Computed values

With PBEsol ΔSCF on r2SCAN geometries, we obtain for O on As's site next to Sn on Ga's site in zinc-blende GaAs (F-43m) (charge 0, atom: Sn with 3 As at 2.67 Å and 1 O at 2.99 Å, part of the defect) (remark: such values missed their lab check, which had only other elements; one k-point can split like atoms by about 0.3 eV) a Sn 3d core-level shift with respect to Sn_Ga in the +1 charge state of -1.05 eV.